Relaxed structures from a DFT study of Si on B's site next to a vacancy of N in BN (P63/mmc); at the measured lattice

They can include metastable forms, forms that only their symmetry keeps from distorting, and reference structures, such as a clean host or a free molecule. Many lattices were held, and may come from another functional. Learned potentials proposed many of the starting structures, and made any amorphous part.

A supercell with the defect (83 B, 83 N and 1 Si atoms, charge -1, net moment 1 μB), relaxed in HSE06:
167
Lattice="-8.764 6.5056 -6.661 -8.764 6.5056 6.661 8.764 6.5056 -6.661" pbc="T T T"
N -0.013 11.499 -11.747
Si -1.809 11.992 -11.664
N -1.339 13.776 -11.576
B -6.259 9.398 -8.318
B -3.755 9.398 -8.303
B -1.254 9.399 -8.307
B 1.249 9.399 -8.332
B 3.754 9.397 -8.341
N -5.009 10.12 -8.312
N -2.505 10.118 -8.283
N -0.001 10.121 -8.316
N 2.503 10.121 -8.334
B -5.007 11.567 -8.326
B -2.504 11.564 -8.337
B -0.002 11.567 -8.325
N -6.261 12.289 -8.331
N -3.757 12.289 -8.321
N -1.251 12.29 -8.313
B -6.261 13.735 -8.335
B -3.756 13.732 -8.334
B -1.253 13.733 -8.332
N -5.009 14.457 -8.335
N -2.505 14.457 -8.327
B -5.01 15.902 -8.332
N -6.261 16.626 -8.331
B 5.051 5.97 -5.186
N 3.818 5.157 -5.098
B 2.546 5.852 -5.053
N 4.952 7.395 -5.086
N -6.261 5.059 -5.024
N -3.744 5.08 -5.003
N -1.23 5.1 -5
N 1.286 5.122 -5.018
B -7.563 5.754 -5.042
B -5.015 5.788 -5.008
B -2.493 5.81 -4.998
B 0.023 5.83 -5.006
N -7.55 7.214 -4.997
N -5.018 7.234 -5
N -2.502 7.255 -4.994
N 0.002 7.277 -5.004
N 2.494 7.304 -5.044
B -8.827 7.929 -4.956
B -6.291 7.935 -4.995
B -3.764 7.963 -4.995
B -1.252 7.989 -4.996
B 1.248 8.013 -5.014
B 3.719 8.069 -5.039
B 6.231 8.053 -4.991
N -8.777 9.398 -4.973
N -6.262 9.386 -4.99
N -3.751 9.409 -4.993
N -1.247 9.436 -4.993
N 1.249 9.463 -4.999
N 3.733 9.505 -4.996
B -7.515 10.103 -4.988
B -5.008 10.116 -4.994
B -2.5 10.146 -4.994
B -10.011 10.155 -4.973
B 0.001 10.174 -4.993
B 2.493 10.21 -4.993
N -7.486 11.549 -4.998
N -9.996 11.594 -4.98
N -4.986 11.564 -5
N -2.485 11.592 -4.996
N 0.015 11.622 -4.992
B -8.728 12.278 -4.993
B -6.235 12.278 -5.002
B -3.737 12.302 -5
B -1.237 12.331 -4.995
N -8.704 13.705 -4.997
N -6.214 13.721 -5.008
N -3.723 13.75 -5.005
N -1.222 13.778 -4.998
B -9.952 14.417 -4.954
B -7.461 14.439 -5.005
B -4.974 14.464 -5.009
B -2.476 14.487 -5.002
N -7.446 15.873 -5.017
N -4.968 15.91 -5.015
B -8.698 16.585 -5.006
B -6.225 16.626 -5.023
N -9.916 15.819 -4.908
B -11.101 16.62 -4.811
B -2.505 2.89 -1.671
B 0 2.891 -1.662
N -3.757 3.615 -1.673
N -1.253 3.614 -1.666
N 1.252 3.615 -1.663
B -6.262 5.061 -1.669
B -3.757 5.06 -1.666
B -1.253 5.06 -1.663
B 1.252 5.06 -1.666
N -7.512 5.784 -1.663
N -5.009 5.783 -1.665
N -2.505 5.783 -1.661
N -0.001 5.783 -1.666
B -7.513 7.229 -1.667
B -5.008 7.23 -1.664
B -2.505 7.23 -1.659
B -0.001 7.229 -1.665
N -8.764 7.952 -1.662
N -6.26 7.952 -1.665
N -3.756 7.952 -1.662
N -1.253 7.952 -1.662
N 1.251 7.952 -1.672
B -11.269 9.395 -1.667
B -8.764 9.396 -1.668
B -6.259 9.398 -1.67
B -3.755 9.4 -1.667
B -1.255 9.4 -1.661
B 1.249 9.399 -1.668
N -12.521 10.12 -1.665
N -10.017 10.119 -1.663
N -7.512 10.12 -1.67
N -5.009 10.121 -1.678
N -2.505 10.12 -1.673
N -0.001 10.12 -1.669
B -15.026 11.566 -1.663
B -12.521 11.565 -1.659
B -10.017 11.565 -1.661
B -7.512 11.566 -1.675
B -5.007 11.567 -1.69
B -2.506 11.568 -1.658
B -0.002 11.567 -1.662
N -13.773 12.288 -1.659
N -11.269 12.288 -1.653
N -8.765 12.288 -1.665
N -6.262 12.29 -1.689
N -3.759 12.29 -1.713
N -1.252 12.29 -1.681
B -13.773 13.735 -1.652
B -8.766 13.735 -1.663
B -6.261 13.735 -1.686
B -3.757 13.733 -1.691
B -1.253 13.733 -1.67
N -15.024 14.457 -1.656
N -7.514 14.458 -1.674
N -5.01 14.458 -1.693
N -2.505 14.457 -1.682
B -11.269 13.735 -1.647
N -12.521 14.456 -1.641
N -10.017 14.456 -1.645
N -2.518 2.983 1.682
B -3.765 3.696 1.673
N -6.254 5.146 1.674
N -3.752 5.131 1.68
B -2.484 5.82 1.69
B -7.499 5.858 1.673
B -4.992 5.864 1.681
N -7.48 7.303 1.673
N -4.972 7.307 1.69
N -2.471 7.251 1.713
B -8.734 8.009 1.665
B -6.218 8.034 1.68
B -3.703 8.024 1.723
N -11.234 9.428 1.658
N -8.724 9.453 1.659
N -6.197 9.48 1.667
B -12.491 10.14 1.654
B -9.983 10.161 1.659
B -7.462 10.183 1.653
B -4.916 10.214 1.665
N -3.668 9.47 1.764
N -7.512 5.784 4.993
B -7.513 7.229 5.001
N -8.764 7.952 4.994
